Simulation summary

Q: What does hybrid DFT (HSE06) give for Bi2SbY3 in P-3m1, no. 164?
A: The average DOS within approximately ±0.2 eV of the Fermi level is 0.098 states/eV per atom.

Task: estimate the HSE12s result for SrIrRhB2 in I-4m2 (remark: without LO-TO splitting).
Answer: highest phonon wavenumber at q = 0 (without LO–TO splitting) 575 cm^-1

Task: estimate the DFT (LDA) result for Ag2Br6Ru in Fm-3m, no. 225 (remark: not the ground state; doubtful: it includes the strain energy of another functional's geometry).
Answer: enthalpy of formation -0.22 eV atom⁻¹

Q: What does DFT-PBEsol give for AgCl6MnSc in P312, no. 149?
A: The m_e* is 1.44 m_e.

Q: What does GFN1-xTB (tight binding) give for InGa3P4 in Pm (at 6 GPa)?
A: The V/N is 21.6 Å3/atom.

Q: What does PET-MAD-S 1.6+D3(BJ) (machine-learned potential) give for Al2As3In2P in P-4m2, no. 115 ((110) in-plane biaxial strain of +1%)?
A: The V/N is 24.8 Å3/atom.

Task: estimate the optB88-vdW result for Ir3NiPd2Sc6 in Cmmm, no. 65 (remark: doubtful: it includes the strain energy of another functional's geometry).
Answer: enthalpy of formation -1.00 eV atom⁻¹

Task: estimate the DFT (r2SCAN) result for IrNiTa in P6_3/mmc, no. 194.
Answer: cell parameter a 4.248 Å, lattice constant c 5.356 Å, mass per unit volume 17.14 g/cm^3 and average distance from each atom to its closest neighbor 2.528 Å

Task: estimate the DFT (r2SCAN) result for CaCdOS in P63mc.
Answer: mass per unit volume 4.261 g/cm^3, average distance from each atom to its closest neighbor 2.278 Å, cell parameter a 3.839 Å, lattice constant c 12.24 Å and average nearest-neighbor distance at the 3-coordinate S site 2.541 Å

Task: estimate the hybrid DFT (HSE06) result for CdCs2Te2 in Ibam, no. 72.
Answer: computed band gap 2.73 eV

Q: What does hybrid DFT (HSE06) give for Al2NbPt in P4/mmm, no. 123 (+1.5% uniaxial deformation along [001])?
A: The lowest ω_opt(Γ) (< 0 if imaginary) is 90.98 cm^-1.

Task: estimate the DFT (r2SCAN) result for F3KNaRb in Imm2, no. 44.
Answer: Γ-point frequency of the computational cell's topmost phonon branch 344.6 cm^-1

Q: What does DFT-PBEsol give for KLiSe in P-6m2, no. 187?
A: The cell parameter a is 4.321 Å, the lattice constant c is 4.712 Å, the mass per unit volume is 2.724 g/cm^3 and the average distance from each atom to its closest neighbor is 2.807 Å.

Q: What does mBJ give for Cd2Be2S3Se in Amm2?
A: The directional harmonic mean hole mass ⟨1/m_h*⟩⁻¹ is 0.593 m_e.

Task: estimate the AM05 result for HfOSc2Ta in P4/mmm, no. 123.
Answer: V/N 16.7 Å3/atom

Task: estimate the DFT-PBEsol result for V2NiCu in P4/mmm.
Answer: enthalpy of formation -0.05 eV atom⁻¹

Q: What does hybrid DFT (HSE06) give for CsH2Li in R3m, no. 160?
A: The V/N is 19.1 Å3/atom.

Q: What does hybrid DFT (HSE06) give for Fe2MnNi in R-3m, no. 166?
A: The magnetic moment is 2.72 Bohr magnetons per atom.

Q: What does MGGAC give for Al2As3Ga2Sb in Pmm2, no. 25?
A: The directional harmonic mean hole mass ⟨1/m_h*⟩⁻¹ is 0.259 m_e.

Task: estimate the DFT-PBEsol result for B4CaV in P6/mmm, no. 191.
Answer: V/N 9.5 Å3/atom

Task: estimate the PET-MAD-S 1.6+D3(BJ) (machine-learned potential) result for Rb6Au2IBr3 in C2.
Answer: shear modulus (VRH average) 6.74 GPa, Hill-averaged Young's modulus 17.20 GPa, Hill-averaged Poisson ratio 0.275, polycrystalline P-wave velocity 2.271 km/s, v_t (polycrystal) 1.264 km/s and Debye characteristic temperature from elastic data 120.8 K

Task: estimate the r²SCAN+D3(BJ) result for HfI6O3Th2 in Cm, no. 8.
Answer: enthalpy of formation -2.45 eV atom⁻¹

Q: What does PET-OMat-S (machine-learned potential) give for CSn5 in P3m1, no. 156 (remark: without LO-TO splitting)?
A: The highest phonon wavenumber at q = 0 (without LO–TO splitting) is 481 cm^-1.

Q: What does optB86b-vdW give for HfTiPd2W2 in Imm2?
A: The computed band gap is 0.00 eV.

Task: estimate the hybrid DFT (HSE06) result for BaCaO6SnTi in F-43m, no. 216.
Answer: Γ-point frequency of the computational cell's topmost phonon branch 832.8 cm^-1

Q: What does DFT (r2SCAN) give for spinel MgO4Ti2 (-1% uniaxial deformation along [001])?
A: The V/N is 10.8 Å3/atom.

Q: What does DFT-PBEsol give for AgCo3NbTa in R3m, no. 160 (in the unit cell of TaNbCo3Cu)?
A: The average DOS within approximately ±0.2 eV of the Fermi level is 1.055 states/eV per atom.

Task: estimate the DFT (r2SCAN) result for As5Ga4In2Sb in P3m1, no. 156.
Answer: mass per unit volume 5.420 g/cm^3, average distance from each atom to its closest neighbor 2.518 Å, cell parameter a 4.146 Å, lattice constant c 20.68 Å and average nearest-neighbor distance at the 4-coordinate In site 2.670 Å

Task: estimate the DFT-PBEsol result for Cd2MgO6Zn3 in R3, no. 146.
Answer: lowest ω_opt(Γ) (< 0 if imaginary) 61.36 cm^-1

Task: estimate the hybrid DFT (HSE06) result for Au2BaCdZn in F222, no. 22.
Answer: average DOS within approximately ±0.2 eV of the Fermi level 0.372 states/eV per atom

Q: What does hybrid DFT (HSE06) give for Ru2AlSn in P4/mmm?
A: The computed band gap is 0.00 eV.

Task: estimate the DFT-PBEsol result for TaTiWMo in F-43m.
Answer: elastic tensor component C44 54.69 GPa, Hill-averaged Poisson ratio 0.377, polycrystalline P-wave velocity 4.794 km/s, v_t (polycrystal) 2.128 km/s and Debye characteristic temperature from elastic data 284.0 K